Calculated properties

Calculations on the Cl–Cl solute pair (both atoms on Mo lattice sites) in Mo in Im-3m, cubic (108-site cell, d = 4.46 Å (sites 4.46 Å apart), no host neighbours in common) with r²SCAN yield an off-center displacement of Cl (higher of 2 different values) of 0.53 angstrom.